Calculated properties

At the DD-r²SCAN level, a native silicon interstitial (Si(i)) in α-quartz silicon dioxide (P3221) (total magnetic moment 0 μB for q = +2 and 1 μB for q = +1, metastable configuration at q = +2) (remark: one vibration describes it poorly; other motions may carry the capture; the carrier changes its orbital on the way; such barriers missed their lab check, and real ones can be far lower) shows a nonradiative electron capture barrier in the Marcus approximation, charge state +2 before capture of 0.62 eV and a Marcus-theory energy barrier to hole capture, initial charge +1 of 0.68 eV.

At the r²SCAN level, selenium on a lattice site (Se(Si)) in c-elemental silicon (total magnetic moment 1 μB for q = +1 and 0 μB for q = 0) (remark: such barriers missed their lab check, and real ones can be far lower) shows a nonradiative electron capture barrier in the Marcus approximation, charge state +1 before capture of 0.52 eV.

According to DD-r²SCAN, a selenium-for-oxygen substitution (Se(O)) in monoclinic hafnium dioxide (4-fold Hf-coordinated O site, mean distance 2.20 Å, total magnetic moment 0 μB for q = +6 and 1 μB for q = +5, metastable configuration for q = +6) (remark: it has rearranged away from the named sites; a lower electronic state was found; one charge is never the lowest (negative U); an unsure charge correction; other motions may carry the capture; the carrier changes its orbital on the way; one vibration describes it poorly; such barriers missed their lab check, and real ones can be far lower) has a nonradiative electron capture barrier in the Marcus approximation, charge state +6 before capture of 0.91 eV.

At the r²SCAN level, a calcium-for-gallium substitution next to a vacancy on the nitrogen sublattice (Ca(Ga)–V(N)) in wurtzite gallium(III) nitride (total magnetic moment 1 μB for q = +1 and 0 μB for q = 0) (remark: from an extrapolated curve; such barriers missed their lab check, and real ones can be far lower) shows a nonradiative electron capture barrier in the Marcus approximation, charge state +1 before capture of 0.42 eV, a hole capture barrier Eb (classical, CCD, initial charge state q = 0) of 0.04 eV and a Marcus-theory energy barrier to hole capture, initial charge 0 of 0.05 eV.

At the HISS level, a silicon divacancy (V(Si)–V(Si)) in zinc-blende Si0.5Ge0.5 (ordered alloy, total magnetic moment 1 μB for q = +1 and 0 μB for q = 0) (remark: the same atoms are lower as another defect; it has rearranged away from the named sites; the spin is unsure; may be a broken-symmetry spin state; such barriers missed their lab check, and real ones can be far lower) shows a nonradiative electron capture barrier in the Marcus approximation, charge state +1 before capture of 1.61 eV, a hole capture barrier Eb (classical, CCD, initial charge state q = 0) of 0.03 eV and a Marcus-theory energy barrier to hole capture, initial charge 0 of 0.00 eV.

According to r²SCAN, Rh on Si's site in β-Si3N4 (P63/m) (net spin 1 μB at charge 0 and 2 μB at charge -1) (remark: such barriers missed their lab check, and real ones can be far lower) has a Marcus-theory energy barrier to hole capture, initial charge -1 of 0.42 eV.

According to HSE, a vacancy on the gallium sublattice (V(Ga)) in β-gallia (Ga site in a shell of 4 O, mean radius 1.84 Å, charge states +1 and 0 with net moments of 2 μB and 1 μB respectively) (remark: the same atoms are lower as another defect; one charge is never the lowest (negative U); such barriers missed their lab check, and real ones can be far lower) has a nonradiative electron capture barrier in the Marcus approximation, charge state +1 before capture of 0.25 eV.

At the HSE level, interstitial Ir in 4H-SiC (P63mc) (net spin 0 μB at charge +3 and 1 μB at charge +2) (remark: one charge is never the lowest (negative U); the carrier changes its orbital on the way; such barriers missed their lab check, and real ones can be far lower) shows a nonradiative electron capture barrier in the Marcus approximation, charge state +3 before capture of 1.15 eV, a hole capture barrier Eb (classical, CCD, initial charge state q = +2) of 0.23 eV and a Marcus-theory energy barrier to hole capture, initial charge +2 of 0.43 eV.

At the HSE level, the vacancy (V(Ge)) in germanium-I (total magnetic moment 0 μB for q = 0 and 1 μB for q = -1) (remark: the spin is unsure; the carrier changes its orbital on the way; such barriers missed their lab check, and real ones can be far lower) shows a nonradiative electron capture barrier in the Marcus approximation, charge state 0 before capture of 2.09 eV and a Marcus-theory energy barrier to hole capture, initial charge -1 of 0.24 eV.